the reaction RhCl(CO)2* → Rh(CO)2* + Cl* on Rh(111) precovered with 5.0 C2H5 per nm², 1.01 nm² cell by rev-vdW-DF2 -> breaking Rh-Cl bond distance at the TS 2.85 angstrom, imaginary frequency of the transition state (magnitude, rigid slab) 29 cm-1, Bader charge on the adsorbate in the transition state (net) -0.61 e, ΔZPE‡ (forward) -0.02 eV